At the PBE+U level, EuPt2Ge [Pnma] shows a magnetic moment per atom of 1.8 μB per atom.